h-La2O3(0001), bare, etch step CHF3(g) → CHF2 (on 1 La and 1 O) + F (on 3 La), with the surface's La-O formed (CHF3 breaking its C-F bond), supercell cross-section 1.20 nm² by r2SCAN+rVV10 → scissile F–C bond length in the transition structure 1.87 angstrom, lower bound on the wavenumber of the unstable (imaginary) mode at the TS 484 1/cm
bare Ti-terminated TiN(111), etch step CF4(g) → CF3 (on 3 Ti) + F (on 3 Ti) (CF4 breaking its C-F bond), 0.93 nm^2 surface supercell by r2SCAN+rVV10 (remark: r2SCAN+rVV10's magnetism here may be an artefact) → F-C separation at the saddle point (bond broken in the reaction) 1.65 angstrom, ω_imag at the TS, lower bound on its absolute value 575 1/cm
clean (10-10) face of beta-Si3N4, etch step CH2F2(g) → CH2F (on 1 N) + F (on 1 Si), with the surface's N-Si parted (CH2F2 breaking its C-F bond), supercell cross-section 1.32 nm² by r2SCAN+rVV10 → scissile F–C bond length in the transition structure 1.80 angstrom